First-principles data

Within DFT (r2SCAN), B6 V5 (space group No. 65) (partner: MgO(001)) is found to have a r²SCAN work of adhesion W<sub>ad</sub> with MgO(001) of 2.49 J/m² and a W<sub>adh</sub>/(2γ_film) on MgO(001) calculated with r²SCAN of 0.32.